[DFT (r2SCAN)] BaSrPt [P3m1], (11-20) surface, 4.4 Å film: CBM depth below vacuum = 2.3 eV
[evGW@r²SCAN] GaAl2N3 [Cc]: median optical transition energy = 10.62 eV
[DFT-PBEsol] Ta2MnCo [P4/mmm], neutral Mn vacancy, 32-atom cell: density of electronic states g(E) within roughly 0.4 eV on either side of the Fermi level = 0.825 states/eV per atom, spin polarization ratio near the Fermi energy = 8.38 %, net spin magnetization integrated over the cell = 11.2 μ_B, maximum local spin moment = 1.208 μ_B
[DFT (r2SCAN)] chalcopyrite-type zinc silicon phosphide, B at the Si position, 1 in 8: lattice parameter along the a axis = 5.325 Å, c lattice constant = 10.39 Å, average distance from the dopant site to its 4 nearest neighbors = 2.031 Å, per-atom volume change ΔV/V_0 = -2.655 %
[DFT-PBEsol] Al₂As₄BIn [No. 160], neutral antisite As on the Al sublattice (site 2 of 2), 32-atom cell, from the pure elements (remark: doubtful): defect formation energy = 2.1 eV
[DSH] Al₂CdS₃Se [No. 1], neutral antisite S on the Se sublattice, 35-atom cell: calculated largest energy gap near the Fermi level = 4.249 eV, calculated E_gap (HOMO-LUMO) = 4.249 eV
[hybrid DFT (HSE06)] ordered In₀.₈Al₀.₂P₀.₆Sb₀.₄ [No. 119]: calculated largest energy gap near the Fermi level = 0.875 eV, calculated E_gap (HOMO-LUMO) = 0.875 eV
[HSEsol] GeO₅Sr₃ [No. 140]: calculated largest energy gap near the Fermi level = 4.467 eV, calculated E_gap (HOMO-LUMO) = 4.467 eV
[DFT (r2SCAN)] BeCd2ZnS4 [R3m], (11-20) surface, 7.7 Å film: surface energy γ = 0.3 J/m²
[MN15] Cl₅FRb₃Rh [No. 8]: calculated energy gap = 5.7 eV
[hybrid DFT (HSE06)] BaIn₂IrPd [No. 67], Pb at the In position (5-fold site), 1 in 12: density of electronic states g(E) within roughly 0.4 eV on either side of the Fermi level = 0.458 states/eV per atom
[hybrid DFT (HSE06)] InPtSr (001) [No. 198], 7.0 Å film: work function φ = 3.7 eV